| Crystal | Space group | System | Theory | Remark | Quadrupole coupling eQVzz/h of ¹⁷O [MHz] | Net spin on the atom (in its Voronoi cell) [electrons] |
|---|---|---|---|---|---|---|
| alpha-quartz SiO2 | P3221 | F on O's site next to Mg on Si's site, charge 0, spin 1/2, about C1 symmetry, nucleus: O with 1 Si at 1.57 Å and 1 Mg at 1.82 Å, 2.97 Å from the atom with the most spin | r²SCAN on HSE06 geometries | HSE06, which gave the structure, may spread the hole too far | -1.85 | 0.098 |
| monoclinic HfO2 | P21/c | interstitial N next to interstitial N, charge +1, spin 1/2, about C1 symmetry, nucleus: O with 1 N at 1.44 Å and 3 Hf at 2.13 to 2.33 Å, 2.17 Å from the atom with the most spin | r²SCAN on HSE06 geometries | this charge is never the stable one | -12.1 | 0.102 |